Calculated properties

crystal, symmetry, case, method, remark, result
"indium zinc oxide (amorphous, 1 In per 2 Zn)", -, "Zn atom (neighbours O at 1.95, 1.98 and 1.99 Å; nearest metal Zn at 2.65 Å; 2.04 Å from the defect) at an O vacancy holding one H (charge 0; as H on metal; the missing O was bonded to 1 In and 3 Zn; nearest metals Zn at 2.0 Å, Zn at 2.2 Å, Zn at 2.3 Å, In at 2.4 Å and Zn at 2.7 Å)", LAK on r2SCAN geometries, a learned potential made the glass; it may ionize in a larger cell; this form is never the stable one in HSE06, site-projected s spin magnetisation (PAW sphere) 0.054 electrons; p component of the local spin magnetization in the PAW sphere 0.057 electrons; atomic d spin population ρd within the PAW radius 0.009 electrons
La2O3, P-3m1, "A-type structure, in shear on (11-20) along [0001], other stresses relaxed", r²SCAN, "the indices depend on the axes' setting, which may be turned 180° about c from the usual one", change in volume when sheared to 21% strain 5.9 %; change in volume when sheared to 24.5% strain 7.2 %; change in volume when sheared to 28% strain 8.2 %; change in volume when sheared to 31.5% strain 9.0 %; change in volume when sheared to 35% strain 9.4 %; change in volume when sheared to 36.8% strain 9.3 %
the B20 CoSi(001) / 2.6 O atoms per nm² / B20 CoSi(001) junction, -, "listed from the bottom up, close-packed rows parallel", PBEsol + Landauer transport, "the same calculation in r2SCAN missed its lab check on sharp joins of pure metals; an idealized interface; may not be converged; sensitive to the cell, as the crystal has few channels; its magnetic state is unsure", RA of the spin-up channel alone 38.4 fΩ m²; specific resistance for spin-down electrons 42.7 fΩ m²
(2×1) Si(001) with H termination everywhere else, -, "band of the Si-H stretch of SiH bonded to Cl and two Si (one mode per cell) at the reacting site before the step Cl* + H* → HCl(g) (with both atoms from the first of two neighbouring top atoms that aren't dimerised (SiH-Cl and GeH-H); each site atom also has an outer H), slab model with a cell area of 2.4 nm²", rev-vdW-DF2, not checked against measurements, out-of-plane IR intensity per cell 0.0 km/mol
clean Mo(110), -, "reaction SiH2(NEt2)2 → C8H21N2Si* + H* (by C-H scission; SiH2(NEt2)2 = bis(diethylamino)silane) at a full inhibitor layer of aniline (bound by aniline → C6H6N* + ½ H2; 2.6 per nm²), 1.54 nm² periodic slab model", r2SCAN+rVV10, -, "dTS(C–H), reacting atoms 1.68 Å; dTS(H–Mo), reacting atoms 2.08 Å; dTS(C–Mo), reacting atoms 2.51 Å"
the aqueous cleavage of the Si-H bond of SiH2(SiH3)-H (a cluster model of silicon) by HF, -, "3 further explicit waters, etchant at 1 mol/L, direct path with no adduct", LC-ωPBE-D3(BJ)/SMD//B3LYP-D4, this method missed its lab check, Gibbs energy of activation at 25 °C taken as the largest increase from the reactants or any preceding minimum 90.6 kJ mol⁻¹; log10 of the Eyring rate constant per bond (s⁻¹) at 25 °C and 1 M etchant -3.1
reaction of the OH⁻ anion with Si(OH)3–N(CH3)2 (model compound for SiCN) that cleaves the Si–N linkage in water, -, "adduct-free direct alternative to the lowest reaction path identified, at 1 M etchant with 3 more explicit waters", PBE0-D3(BJ)/SMD//B3LYP-D4, this method missed its lab check; ωB97M-V's Si-N barriers are far below those from measured etch rates, Gibbs energy of activation at 25 °C taken as the largest increase from the reactants or any preceding minimum 64.5 kJ mol⁻¹
Al in place of one Rh atom 1.8 Å below the Rh(100) surface, -, -, rev-vdW-DF2, this method missed its lab check on pure metals, "energy to replace one rhodium atom with aluminum using the elemental solids as reservoirs -1.92 eV; solute segregation energy (zero at the corresponding site 3.7 Å deep, negative where this site is more stable) -0.27 eV"
"unsaturated bond on a Ga atom bonded to three N atoms, close to the interface of SiO2 on the polar faces of GaN", -, "0.7 Å into the GaN from interface 1, the Ga face, (0001), of GaN against SiO2, total charge 0, reaction: Ga• + NH3 → Ga-NH2 + H", LC-ωPBE, "one path at one site in one model; the dangling bond's spin starts on another atom; the released atom ends up bonded, not free; not checked against measurements", "formation energy of the initial state from the neutral dangling bond and gas-phase NH3 -0.93 eV; TS energy referenced to the separated reactants, neutral dangling bond and gas-phase NH3 0.46 eV; energy of the final state with respect to the neutral dangling bond plus free NH3 0.40 eV"
gaseous SiMe(OEt), -, name: ethoxo(methyl)silicon, ωB97X-D3(BJ), -, charge on the Si atom from Hirshfeld population analysis (HPA) 0.23 e; Hirshfeld charge on the CH₃ ligand -0.10 e; Hirshfeld partial charge of the ethoxo group -0.13 e
rutile TiO2 with 1 Sr for Ti and 2 Ta for Ti in 8 formula units, -, "lowest arrangement found, stress-free, space group Cm, the ideal rutile cell's axes a ≤ b", PBEsol on r2SCAN+rVV10 geometries, not checked against measurements, mean Born effective charge Z*aa of Sr 2.70 e; mean Born effective charge Z*bb of Sr 2.70 e; mean cc component of the Born effective charge tensor of Sr 3.30 e; mean Born effective charge Z*aa of O -2.56 e; mean Born effective charge Z*bb of O -2.56 e; mean cc component of the Born effective charge tensor of O -3.14 e
amorphous InGaZnO4 with a low mass density of 5.24 g cm⁻³, -, "Zn atom (bonded to 4 O at 1.87 to 2.10 Å), non-defective cell, melt-quench realization 6", r2SCAN with semicore states, "such values missed their lab check; a learned potential made the glass; the sign means little, as η is near 1", ⁶⁷Zn quadrupolar coupling constant C_Q 30.4 MHz
freestanding (110)-oriented cubic Fm-3m HfO2 thin film with a thickness of 7 cation layers, -, "symmetry-restricted, without adsorbates", r2SCAN on r2SCAN+rVV10 geometries, not checked against measurements; keeps its phase only while its symmetry is held, surface formation energy (mean of both faces) 1.7 J/m2; relative energy with the bulk monoclinic (P21/c) phase set to zero 767.2 meV per cation; abs(E_vac(top face) − E_vac(bottom face)) 0.00 eV
Ru(CO)3⁺ formation from gaseous RuF(CO)3⁺ by neutral loss of F, -, -, ωB97M-V//ωB97X-D3(BJ), not checked against measurements, fragmentation energy at 0 K 3.46 eV
gas-phase reaction Ir(thd)(chd) + H2 → IrH(chd) + Hthd, -, "chd: 1,3-cyclohexadiene, thd: 2,2,6,6-tetramethyl-3,5-heptanedionato", transition-state theory on ωB97M-V//PBE0-D3(BJ), not checked against measurements; the saddle lies below the separated products; oxidative addition wasn't searched, log10 of the pseudo-first-order rate coefficient (s⁻¹) at 200 °C under 100 Pa of the co-reactant -7.3; log10 of the pseudo-first-order rate coefficient (s⁻¹) at 300 °C under 100 Pa of the co-reactant -5.3; log10 of the pseudo-first-order rate coefficient (s⁻¹) at 400 °C under 100 Pa of the co-reactant -3.9
bare Cu(111), -, "reaction Si2Cl6 → Si(SiCl3)Cl2* + Cl* at a full inhibitor layer of butanethiol (bound by BuSH → C4H9S* + ½ H2; 6.1 per nm²), 1.48 nm² cell, gas at 10 Pa", transition-state theory on optB88-vdW//r2SCAN+rVV10, "not checked against measurements; a surface atom is drawn up, over an unknown barrier; from a constrained structure, not a true saddle; its electronic state is in doubt; the final products' energy is unknown; with estimated vibrations", "log10 of the net rate per site in s⁻¹ at 250 °C, ignoring competing reactions -17.0; log10 of the net rate per site in s⁻¹ at 400 °C, ignoring competing reactions -13.2; log10 of the net rate per site in s⁻¹ at 550 °C, ignoring competing reactions -10.8"
one indium atom incorporated in MnP-type RhSi at the silicon lattice site 4.2 Å below the (011) surface terminated by silicon, -, b < a < c setting, RPBE on rescaled rev-vdW-DF2 geometries, the same calculation in rev-vdW-DF2 missed its lab check on pure metals, "reaction energy of In-for-Si substitution by InH3 gas, with 3/2 H2(g) and solid Si as by-products 0.43 eV"
"CNH2 adsorbed on the ScSi (010) face terminated by scandium and silicon (c axis shortest, b axis longest)", -, -, rev-vdW-DF2, the program warned about an electronic state, "shortest interfacial C–Si bond, adsorbate C to surface Si 2.02 Å; shortest interfacial C–Sc bond, adsorbate C to surface Sc 2.20 Å; shortest interfacial N–Sc bond, adsorbate N to surface Sc 2.25 Å; intramolecular C–N bond length of the adsorbed species 1.48 Å; intramolecular N–H bond length of the adsorbed species 1.03 Å"
methylated a-SiO2 (SiOCH model) with 2.8 Si-CH3 and 1.4 OH per nm², -, "reaction O-H* + Ru(PhEt)(Et-chd) → O-Ru(PhEt)(Et-chd·H)* (Ru(PhEt)(Et-chd) = (1-ethyl-1,4-cyclohexadiene)(ethylbenzene)ruthenium) at a full inhibitor layer of acetic acid (bound by AcOH + OH* → C2H3O2* + H2O; 0.7 per nm²), 1.45 nm² periodic slab model", optB88-vdW//r2SCAN+rVV10, not checked against measurements; one patch of a glass that a learned potential made; the slab may have a lower form, "apparent activation energy relative to the separated reactants 0.73 eV; inhibitor-induced shift in transition-state energy (inhibited minus uninhibited surface, each at its best site) 0.56 eV; ΔE, separated reactants → adsorbed products -0.21 eV"
am-Al2O3 with a surface OH concentration of 7.2 per nm², -, "C atom (bonded to O and 3 C) of intact adsorbed tBuOH, coverage 0.90 × 10¹⁴ cm⁻²", r2SCAN ΔSCF on r2SCAN+rVV10 geometries, "not checked against measurements; one small patch, and a learned potential made the glass; the surface is metastable, as it has a lower form", core-level C 1s binding-energy shift (relative to C bonded to O and 3 C in gaseous tBuOH) 0.63 eV; initial-state part of the C 1s shift (relative to C bonded to O and 3 C in gaseous tBuOH) 1.51 eV; final-state (screening) part of the C 1s shift (relative to C bonded to O and 3 C in gaseous tBuOH) -0.88 eV
gas-phase DEA pathway of PO(OH)2 with PO(OH)⁻ as the ionic fragment and OH as the neutral fragment, -, -, B2GP-PLYP-D3(BJ)//ωB97X-D3(BJ), not checked against measurements, thermochemical reaction threshold ΔE(0 K) 2.05 eV
the aqueous cleavage of the Si-N bond of Si(NHSiH3)2(NH2)-NH2 (a cluster model of silicon nitride) by HF, -, "3 further explicit waters, etchant at 1 mol/L, associative path", ωB97M-V/C-PCM//B3LYP-D4, this method missed its lab check; ωB97M-V's Si-N barriers are far below those from measured etch rates, Gibbs energy of activation at 25 °C taken as the largest increase from the reactants or any preceding minimum 26.2 kJ mol⁻¹; log10 of the Eyring rate constant per bond (s⁻¹) at 25 °C and 1 M etchant 8.2
H interstitial in 3:1:1 (In:Ga:Zn) amorphous In-Ga-Zn oxide, -, S2 (168-atom structural model), r²SCAN, "a learned potential made the glass; the activation energy is too high, to judge by measurements", "Em (long-range, from the deepest site), q = +1 1.45 eV"
AlNi, #221, "freestanding (110) thin film (t = 1.21 nm), 6 atomic layers thick, top surface covered by an ordered hydrogen overlayer at 8.6 atoms nm⁻²", r²SCAN, not checked against measurements, "E_ads per H atom (vs. ½ H2, negative = exothermic, ZPE excluded) -0.40 eV"
the gas-phase dissociative ionization e⁻ + GeMe → Ge + CH3⁺ + 2 e⁻, -, -, CCSD(T)//ωB97X-D3(BJ), not checked against measurements; an atom's spin-orbit lowering may be too small, thermochemical reaction threshold ΔE(0 K) 12.37 eV
single O atom adsorbed on the bcc W(110) surface in each periodic cell, -, surface unit cell of area 114 Å², LAK + Boltzmann transport, the same calculation in r2SCAN missed its lab check, "1 - p (0 for a specular surface) 0.235; ⟨Δρ·d⟩ per surface, average over current directions, thick film 3.84 μΩ cm nm; resistivity size-effect coefficient per surface, Δρ × t, thick-film limit, transport along [001] 4.82 μΩ cm nm; resistivity size-effect coefficient per surface, Δρ × t, thick-film limit, transport along [1-10] 2.86 μΩ cm nm; cross section for diffuse scattering per defect 23.5 Å²; resistivity-thickness product increment from surface defects, per unit areal density (1 nm⁻²), referenced to the clean surface 3.84 μΩ cm nm"
conversion of HF and Ga(OH)2(SbH2)(H2O) to GaF(OH)2(H2O) and SbH3 in an aqueous medium, -, "un-ionized molecules at 1 M in pure water, without explicit solvation", ωB97M-V/C-PCM//B3LYP-D4, checked against only a few measurements, ΔG at 25 °C -39.2 kJ mol⁻¹
monoclinic (P21/c) HfO2 with Al on 12.5% of the cation sites and F on 6.25% of the anion sites, -, "stress-free, one quasi-random Hf28Al4O60F4 cell", HSE06 on r2SCAN+rVV10 geometries, not checked against measurements; a more distorted form of the stress-free polar phase is lower, energy relative to the polar orthorhombic Pca2_1 phase -79.9 meV per formula unit
a free-standing (112) film of 8 cation layers cut from tetragonal (P42/nmc) Hf0.5Zr0.5O2, -, "indexed on a 3.6 × 3.6 × 5.2 Å cell, Hf and Zr in alternate planes, with 1 × (O replaced by NH) on each face per 37 Å² cell", r2SCAN+rVV10, the same calculation in HSE06 missed its lab check; it may have no barrier to the lower form; sensitive to the arrangement of H; only metastable; the k-mesh can miss a band edge, ionisation potential from the bulk valence band maximum at the higher-vacuum-level face 7.24 eV; ionization energy from the bulk VBM at the surface with the lower vacuum level 6.54 eV
"ZrO2 in the tetragonal P42/nmc structure with Sm replacing 6.25% of the cations, charge-balanced by vacancies on 1.56% of the O sites", -, "zero pressure, one Zr30Sm2O63 SQS", LDA, the same calculation in r2SCAN+rVV10 missed its lab check, "orientationally averaged static dielectric constant, clamped cell 36.0; minimum principal value of the static relative permittivity tensor at fixed strain 24.8; intermediate principal static dielectric constant at constant strain 38.4; maximum principal value of the clamped static dielectric tensor (constant strain) 44.8"
CH2CHC* → CHCHC* + H* step on the Al-terminated γ-TiAl(110) slab, -, -, RPBE//rev-vdW-DF2, not checked against measurements, ΔE of reaction with adsorbates at infinite separation -0.03 eV
gas-phase reaction CH3CH2OH + cyclo[OSiH2OSiH2OSiH2OSiH2] → CH3CH2OSiH2OSiH2OSiH2OSiH2OH, -, second reactant: a molecular model of a siloxane ring of four Si; surface modeled: silica, r2SCAN-D4//ωB97X-D3(BJ), not checked against measurements, ΔH‡(298 K) relative to separated reactants on the singlet surface 78.2 kJ mol⁻¹